TaCo in Pmma, No. 51 by WC => average volume per atom 13.7 A^3/atom
FePd₂Ni₆ in C2/m, No. 12 by GGA-PBEsol => average volume per atom 11.5 A^3/atom